Calculations on Ba2EuTaO6 in R-3 with r²SCAN yield a maximum local magnetic moment of 5.92 μ_B, a magnetization of 0.45 T and a lowest energy among non-FM spin configurations, referenced to FM of 2 meV per magnetic atom.